First-principles data

- clean Mo(110) surface after addition of 3.6 F/nm², recoil ejection of MoF from the surface, whole MoF group kicked away from the surface along its normal, ligands shared with neighbours included, 10 Mo-Mo and 2 F-Mo surface bonds, Mo 1.43 Å below the topmost atom, 0.84 nm² slab cell at 0 K, single trajectory, 9.093 eV recoil: r²SCAN molecular dynamics upward displacement of the MoF after 147.11 fs 3.50 Å, upward displacement of the MoF after 194.71 fs 4.01 Å, upward displacement of the MoF after 260.09 fs 4.52 Å